Calculated properties

Task: estimate the LAK ΔSCF on r2SCAN geometries result for an In atom (with a share of the trapped electrons; neighbours O at 2.12, 2.26, 2.41, 2.46 and 2.53 Å; nearest metal Ga at 3.24 Å; 1.85 Å from the defect) at an O vacancy (charge 0; the missing O was bonded to 2 In and 1 Ga; nearest metals In at 1.9 Å, In at 2.1 Å, Ga at 2.1 Å, In at 3.4 Å and In at 3.5 Å) in amorphous In-Ga mixed oxide with a molar In-to-Ga ratio of 3:1 (remark: not checked against measurements; a learned potential made the glass; it may ionize in a larger cell).
Answer: ΔBE(In 3d) relative to the In mean in the defect-free film -0.41 eV

Q: What does LAK ΔSCF on r2SCAN geometries give for an In atom (neighbours O at 2.03, 2.11, 2.11 and 2.12 Å; nearest metal Zn at 2.85 Å; 2.0 Å from the defect) at an O vacancy (charge +2; the missing O was bonded to 2 In, 1 Ga and 1 Zn; nearest metals In at 2.0 Å, Zn at 2.0 Å, In at 2.4 Å, Ga at 2.6 Å and Ga at 3.6 Å) in amorphous oxide with a metal composition of In:Ga:Zn = 2:3:1 (remark: not checked against measurements; a learned potential made the glass; without the cell's charged background, about 0.2 eV higher per unit of positive charge)?
A: The ΔBE(In 3d) relative to the In mean in the defect-free film is 0.70 eV.

Q: What does r2SCAN ΔSCF on HSE06 geometries give for an In atom (bonded to 5 O at 2.04 to 2.34 Å; 2.9 Å from the defect's centre; 3.6 Å into the amorphous InGa3Zn2O8 from the interface) at C on O's site with added H (charge +7; 2.9 Å into the amorphous InGa3Zn2O8 from the interface) in a stack of a-HfO2/a-InGa3Zn2O8 stack (remark: atoms' shifts narrowly missed their lab check; one small model of the interface; includes a wider rearrangement of the stack; an unsure alignment; atoms move off their sites)?
A: The In 3d core-level shift (CLS) referenced to the same atom in the defect-free cell is 0.80 eV.

Task: estimate the r2SCAN ΔSCF result for an In atom (with a share of the trapped electrons; neighbours O at 2.07, 2.20, 2.30 and 2.44 Å; nearest metal In at 2.90 Å; 1.64 Å from the defect) at an O vacancy with one H 2.5 Å away (charge -1; as H on metal; the missing O was bonded to 3 In and 1 Zn; the metals nearest to the vacant site are In at 1.6 Å, In at 1.8 Å, Zn at 2.7 Å, In at 2.7 Å and In at 3.3 Å) in amorphous oxide with a metal composition of In:Ga:Zn = 5:1:3 (remark: not checked against measurements; a learned potential made the glass; metals trap two of the electrons, and in HSE06 such forms are almost never as stable as charge +1; without the cell's charged background, about 0.2 eV higher per unit of positive charge).
Answer: ΔBE(In 3d) relative to the In mean in the defect-free film -0.05 eV